Calculated properties

r²SCAN+rVV10 run on Co3InSnS2 [R-3m] finished: crystallographic density D_x = 7.41 g/cm3, decomposition energy ΔE_d (compound minus competing phases) = 11 meV atom⁻¹, energy of cohesion = 4.25 eV/atom